DFT results

When bismuth diffusion via vacancies in iridium monosilicide (IrSi) (space group Pnma, orthorhombic) (Si-substitutional, in a pair with V_Si, axes chosen so that c > a > b) is calculated with PBEsol on r2SCAN geometries (remark: not checked against measurements), the solute–vacancy binding enthalpy at 0 K (positive when the pair is bound) is 0.69 eV. We ran PBEsol on r2SCAN geometries on calcium diffusion via vacancies in rhodium aluminide (RhAl) (space group Pm-3m, cubic) (substituting for Al, as a complex with a vacant Al site) (remark: not checked against measurements) and found that its solute–vacancy binding enthalpy at 0 K (positive when the pair is bound) is -0.06 eV. We ran optB86b-vdW on r2SCAN geometries on ruthenium diffusion via vacancies in niobium disilicide (NbSi<sub>2</sub>) (space group P6<sub>2</sub>22, hexagonal) (substituting for Nb, as a complex with a vacant Nb site) (remark: not checked against measurements) and found that its solute–vacancy binding enthalpy at 0 K (positive when the pair is bound) is 0.34 eV. We ran optB86b-vdW on r2SCAN geometries on Y migration by the vacancy mechanism in NiAl (space group Pm-3m) (on Al's site, paired with a vacancy of Al) (remark: not checked against measurements; in the lowest pair an atom of Ni has filled the Al vacancy and left its own site empty) and found that its solute–vacancy binding enthalpy at 0 K (positive when the pair is bound) is 0.82 eV.